First-principles data

Calculations on CeLi2RbBr6 in No. 148 with r2SCAN+U shifted to the HSE06 gap yield a n_o(589 nm) of 1.62 and a refractive index along the c axis at 589 nm of 1.60.